[LDA] L12 Ni₃In: total magnetic moment per atom = 0.0 Bohr magnetons per atom
[PBEsol] Na3SbTe4 (I-43m): longitudinal sound speed in the polycrystalline material = 2.370 km/s, speed of sound (shear waves, polycrystal) = 1.091 km/s, Θ_D (elastic) = 116.7 K